Simulation summary

| formula | symmetry | system | functional | remark | result |
|---|---|---|---|---|---|
| Si (silicon) | #227 | iron interstitial at the 30° Shockley partial, Burgers vector 1/6⟨112⟩, line along ⟨110⟩, glide plane (111), core structure: glide set, with its core atoms paired along the line, one defect per 15.4 Å of line | DFT-r2SCAN | not checked against measurements | (+1/0) transition level above the bulk valence band maximum for the defect in bulk material 0.15 eV |
| GaAs (gallium arsenide) | #216 | Fe_Ga at the As core of the 30° Shockley partial dislocation, Burgers vector 1/6⟨112⟩, line along ⟨110⟩, glide plane (111), core structure: glide set, with its core atoms paired along the line, one defect per 16.0 Å of line | HSE06 on r2SCAN geometries | not checked against measurements; includes the potential of a charged line, which depends on the cell | (0/-1) transition level above the bulk valence band maximum for the defect at the dislocation core 0.16 eV |